| crystal | space group | functional | elastic shear modulus [GPa] | elastic modulus (E) [GPa] | Poisson's coefficient ν | crystallographic density D<sub>x</sub> [g/cm³] | inverse volume compressibility [GPa] | A<sub>U</sub> | expt. |
|---|---|---|---|---|---|---|---|---|---|
| C<sub>7</sub>H<sub>10</sub>F<sub>6</sub>O<sub>3</sub> | P2<sub>1</sub>, #4 | r²SCAN+rVV10 | 5.3 | 13.8 | 0.31 | 1.82 | 11.2 | 1.5 | - |
| intermetallic NbCoIr | P6<sub>3</sub>/mmc, #194 | r2SCAN meta-GGA | 121 | 313 | 0.30 | 13.7 | 261 | 0.44 | - |
| zinc iron fluoride ZnFe<sub>2</sub>F<sub>6</sub> | P4<sub>2</sub>/mnm, #136 | r²SCAN+U | 35.4 | 96.3 | 0.36 | 4.48 | 112 | 1.9 | - |
| La<sub>4</sub>Ag<sub>3</sub>O<sub>4</sub>S<sub>4</sub> | I-42m, #121 | r2SCAN meta-GGA | 36.9 | 94.7 | 0.28 | 6.08 | 70.3 | 0.37 | - |
| Ag<sub>2</sub>AsS<sub>2</sub> | C2/m, #12 | r2SCAN meta-GGA | 9.7 | 27.2 | 0.40 | 5.15 | 43.9 | 1.5 | Ag2AsS2 (dervillite, P2/c): density = 5.62 g/cm³ (X-ray) |
| intermetallic W<sub>2</sub>Rh<sub>3</sub>Ir<sub>3</sub> | P-6m2, #187 | r2SCAN meta-GGA | 178 | 457 | 0.28 | 18.3 | 348 | 0.08 | - |
| intermetallic Y<sub>2</sub>MnCo | R3m, #160 | r²SCAN+rVV10 | 20.8 | 55.4 | 0.33 | 5.21 | 53.4 | 0.87 | - |
| intermetallic Ca<sub>2</sub>YIn<sub>3</sub> | P4/mmm, #123 | r2SCAN meta-GGA | 23.8 | 60.5 | 0.27 | 5.14 | 44.4 | 3.6 | - |
| La2CuGa3 | Pmm2 | r2SCAN meta-GGA | 29.4 | 77.2 | 0.32 | 6.51 | 67.8 | 0.53 | - |
| rhodium telluride RhTe | P2<sub>1</sub>/c, #14 | r2SCAN meta-GGA | 52.7 | 136 | 0.29 | 9.37 | 107 | 0.48 | - |
| Pd9CuAu2 | P4/mmm | r2SCAN meta-GGA | 48.9 | 134 | 0.37 | 13 | 175 | 1.3 | - |
| TiVCP | P-3m1, #164 | r2SCAN meta-GGA | 151 | 368 | 0.22 | 5.01 | 215 | 0.35 | - |
| intermetallic ScRhPdSn | F-43m, #216 | r2SCAN meta-GGA | 40.3 | 111 | 0.38 | 9.13 | 154 | 2.8 | - |
| Ti6AgBi | Amm2 | r2SCAN meta-GGA | 38.9 | 104 | 0.34 | 6.91 | 106 | 0.41 | - |
| LaAuGa2Al | Imm2 | r2SCAN meta-GGA | 48.4 | 123 | 0.27 | 8.13 | 90.9 | 0.23 | - |
| intermetallic YScAu<sub>4</sub>Al<sub>2</sub> | R-3m, #166 | r2SCAN meta-GGA | 28.9 | 79.5 | 0.38 | 10.8 | 98.0 | 2.3 | - |
| intermetallic BaIrCuZn | R3m, #160 | r2SCAN meta-GGA | 25.2 | 67.5 | 0.34 | 8.37 | 66.9 | 2.8 | - |
| Pt2RhS6 | C2/m | r²SCAN+rVV10 | 18.1 | 49.3 | 0.36 | 6.68 | 50.0 | 18 | - |
| Zr2TiPd4P4 | Pm | r2SCAN meta-GGA | 68.7 | 179 | 0.30 | 7.22 | 151 | 0.28 | - |
| AgCu3F6 | C2/m | r2SCAN meta-GGA | 13.8 | 38.8 | 0.41 | 5.49 | 49.7 | 8.3 | - |
| intermetallic Co<sub>3</sub>ZnAl<sub>2</sub> | P4/mmm, #123 | r2SCAN meta-GGA | 117 | 278 | 0.19 | 7.19 | 147 | 0.68 | - |
| YMgSb2 | P4/nmm | r²SCAN+rVV10 | 34.3 | 86.2 | 0.26 | 5.79 | 59.3 | 0.15 | - |
| intermetallic ScAg<sub>2</sub>Au<sub>8</sub> | C2/m, #12 | r2SCAN meta-GGA | 33.7 | 93.4 | 0.39 | 15.7 | 137 | 0.75 | - |
| Tb<sub>3</sub>ONSe<sub>2</sub> | C2/m, #12 | r2SCAN meta-GGA | 45.6 | 115 | 0.26 | 7.52 | 76.2 | 0.81 | - |